DFT results

Within PBE+D3(BJ), a freestanding sheet of gallium monosulfide (180°-twisted bilayer, S-on-Ga stacking) is found to have a binding energy of the two layers of 0.277 J/m².
Within LDA, a sheet of WSeTe (two layers, parallel, Se over W) is found to have a binding energy of the two layers of 0.220 J/m².